DFT results

r2SCAN meta-GGA run on CoSi2 (Fm-3m), Cu migration by the vacancy mechanism, on Co's site, paired with a vacancy of Co (remark: this method missed its lab check; an upper bound) finished: diffusion activation energy at constant vacancy concentration = 2.72 eV
PBEsol on r2SCAN geometries run on CuAl2 intermetallic (I4/mcm, #140), Zr diffusion by exchange with a vacancy, Al-site substitutional–vacancy pair, vacancy also on the Al site (remark: the same calculation in r2SCAN missed its lab check; an upper bound) finished: diffusion activation energy at constant vacancy concentration = 0.65 eV